the third transition state in the aqueous cleavage of the Si-O bond of SiF3-OSiH3 (a cluster model of SiO2) by two HF, 3 further explicit waters, etchant at 1 mol/L, its parts already together, associative path; at this point: Si-O breaks and H transfer; ωB97M-V/SMD//B3LYP-D4; Si-O Wiberg bond order (bond to the leaving group) 0.12; intrinsic atomic orbital charge on the central Si 2.06 e; intrinsic atomic orbital charge on the leaving O -0.84 e
solute Si(OSiH3)(OH)2-OSiH3 in liquid H2O, starting species, no attack yet on the dash-marked bond; ωB97M-V/SMD//B3LYP-D4; Si-O Wiberg bond order (bond to the leaving group) 0.73; intrinsic atomic orbital charge on the central Si 1.96 e; intrinsic atomic orbital charge on the leaving O -1.02 e; HOMO energy -11.099 eV; LUMO energy (may be a diffuse state) 0.637 eV